Simulation summary

elemental silicon, W_i, charge +1, spin 1/2, about C3v symmetry, nucleus: W with 10 Si at 2.43 to 2.79 Å, part of the defect and with the most spin; PBEsol on HSE06 geometries (remark: transition-metal guests' couplings missed their lab check; sensitive to the k-mesh; much of the isotropic part may be the PAW potential's error; the PAW potential made test molecules' isotropic parts too large; rough, as it's sensitive to the k-mesh; the orbital term is left out, and may be large; the isotropic part lacks core polarization); A_iso(¹⁸³W) -3.61 MHz